Cu3NiTe4 (P-43m, #215) was studied in PBEsol+DMFT, where its largest lasting moment of a d shell in the paramagnet equals 0.162 μB, its largest instantaneous moment of a d shell equals 1.040 μB and its mass enhancement of the quasiparticles equals 1.199.
MnNi5 (Cmmm) was studied in PBEsol+DMFT, where its largest lasting moment of a d shell in the paramagnet equals 3.368 μB and its largest instantaneous moment of a d shell equals 3.566 μB.
Within PBEsol+DMFT, L10 CoPt is found to have a largest lasting moment of a d shell in the paramagnet of 1.234 μB and a largest instantaneous moment of a d shell of 1.786 μB.
Within PBEsol+DMFT, FeCo4Sb4 (I4/m, #87) is found to have a largest lasting moment of a d shell in the paramagnet of 2.151 μB and a largest instantaneous moment of a d shell of 2.483 μB.
Within PBEsol+DMFT, CaLa2RhS4O2 (P-1, #2) is found to have a largest lasting moment of a d shell in the paramagnet of 0.064 μB, a largest instantaneous moment of a d shell of 1.194 μB and a mass enhancement of the quasiparticles of 1.024.
The (1 1 0) face of MnRu2As (Fm-3m, #225) (slab thickness = 8.4 Å) was studied in PBEsol+DMFT, where its largest lasting moment of a d shell in the paramagnet equals 3.893 μB and its largest instantaneous moment of a d shell equals 3.997 μB.
Within PBEsol+DMFT, a (110) slab of CrMnIrSi (thickness of about 8 Å, with substitution of the outermost Cr by Ti) is found to have a largest lasting moment of a d shell in the paramagnet of 3.013 μB and a largest instantaneous moment of a d shell of 3.301 μB.
Within PBEsol+DMFT, manganese-site silver (Ag_{Mn}) in rock-salt MnN (Fm-3m, #225) (1 out of 16) (remark: not the ground state) is found to have a largest lasting moment of a d shell in the paramagnet of 3.780 μB and a largest instantaneous moment of a d shell of 3.946 μB.
Within PBEsol+DMFT, W2Fe3P (P63/mmc) is found to have a largest lasting moment of a d shell in the paramagnet of 0.520 μB and a largest instantaneous moment of a d shell of 1.800 μB.
Within PBEsol+DMFT, a sheet of CrGaSe3 (P21/m) (1 layer) is found to have a largest lasting moment of a d shell in the paramagnet of 3.239 μB and a largest instantaneous moment of a d shell of 3.438 μB.
Gallium-site vanadium in D03 Fe3Ga (Fm-3m, #225) (1 out of 8) was studied in PBEsol+DMFT, where its largest lasting moment of a d shell in the paramagnet equals 2.453 μB and its largest instantaneous moment of a d shell equals 2.697 μB.
The (111) surface of Co (Fm-3m) (8.0 Å film) was studied in PBEsol+DMFT, where its largest lasting moment of a d shell in the paramagnet equals 0.916 μB, its largest instantaneous moment of a d shell equals 1.665 μB and its mass enhancement of the quasiparticles equals 2.348.
Zr2Ti4CrN7 (I4/mmm, #139) was studied in PBEsol+DMFT (remark: not the ground state), where its largest lasting moment of a d shell in the paramagnet equals 2.284 μB and its largest instantaneous moment of a d shell equals 2.754 μB.
BaIrRhP2 (I-4m2, #119) was studied in PBEsol+DMFT, where its largest lasting moment of a d shell in the paramagnet equals 0.036 μB, its largest instantaneous moment of a d shell equals 1.185 μB and its mass enhancement of the quasiparticles equals 1.017.
IrRhCo2 (I-4m2, #119) was studied in PBEsol+DMFT, where its largest lasting moment of a d shell in the paramagnet equals 0.654 μB, its largest instantaneous moment of a d shell equals 1.625 μB and its mass enhancement of the quasiparticles equals 1.783.
Within PBEsol+DMFT, Ti9InGa2N3 (P-3m1, #164) is found to have a largest lasting moment of a d shell in the paramagnet of 0.230 μB, a largest instantaneous moment of a d shell of 1.610 μB and a mass enhancement of the quasiparticles of 1.290.
Within PBEsol+DMFT, Zr2Mn3Ge4 (Fmmm, #69) is found to have a largest lasting moment of a d shell in the paramagnet of 2.191 μB and a largest instantaneous moment of a d shell of 2.756 μB.
The neutral oxygen vacancy (V_{O}) (3-fold site) in NaNiAsO4 (P-1, #2) (supercell size: 42 atoms) was studied in PBEsol+DMFT, where its largest lasting moment of a d shell in the paramagnet equals 1.877 μB and its largest instantaneous moment of a d shell equals 1.911 μB.
Within PBEsol+DMFT, Ag substituting for Mn in Li2MnSnSe4 (I-4) (1 in 4) is found to have a largest lasting moment of a d shell in the paramagnet of 4.787 μB and a largest instantaneous moment of a d shell of 4.810 μB.
Nitrogen-site oxygen (O_{N}) (next to 2 Ti and 4 Zr) in Zr3TiN4 (C2/m, #12) (25% O doping) was studied in PBEsol+DMFT, where its largest lasting moment of a d shell in the paramagnet equals 0.157 μB and its largest instantaneous moment of a d shell equals 1.446 μB.
The (1 0 0) face of CaMnRuSi2 (I-4m2, #119) (slab thickness = 6.0 Å) was studied in PBEsol+DMFT, where its largest lasting moment of a d shell in the paramagnet equals 3.438 μB and its largest instantaneous moment of a d shell equals 3.584 μB.
The neutral germanium vacancy (V_{Ge}) in W3MoGe2Si6 (C2/m, #12) (supercell size: 36 atoms) was studied in PBEsol+DMFT, where its largest lasting moment of a d shell in the paramagnet equals 0.085 μB and its largest instantaneous moment of a d shell equals 1.684 μB.
Within PBEsol+DMFT, a (10-10) film of Ag2CrO2 (about 10 Å thick) is found to have a largest lasting moment of a d shell in the paramagnet of 2.877 μB and a largest instantaneous moment of a d shell of 3.037 μB.
The (0 1 0) face of TiTaO4 (P2/c, #13) (slab thickness = 5.6 Å) was studied in PBEsol+DMFT, where its largest lasting moment of a d shell in the paramagnet equals 0.963 μB and its largest instantaneous moment of a d shell equals 1.341 μB.